Simulation summary

1. MgO, oxygen-site nitrogen next to magnesium-site lithium, charge -1, spin 1/2, about C4v symmetry, nucleus: Mg with 5 O at 2.06 to 2.11 Å and 1 N at 2.14 Å, 2.14 Å from the atom with the most spin: PBEsol on HSE06 geometries (remark: the isotropic part lacks core polarization) isotropic HFCC of magnesium-25 -9.33 MHz, anisotropic ²⁵Mg hyperfine coupling constant b (A∥ = a + 2b) -2.11 MHz